According to r2SCAN+rVV10, CsLi3At4 (Pm) has a calculated smallest valence-to-conduction band separation at the same k-point of 3.47 eV, a bandgap calculated with spin–orbit coupling (SOC) of 2.68 eV and a calculated direct gap Eg,dir with spin-orbit coupling included of 2.68 eV.